Al-Mo compound Al2Mo (Fm-3m) by PET-OMat-S (machine-learned potential) (remark: doubtful: the cell is unstable against strain in DFT) → elastic constant C11 59.83 GPa, elastic constant C12 95.73 GPa, elastic constant C44 -24.31 GPa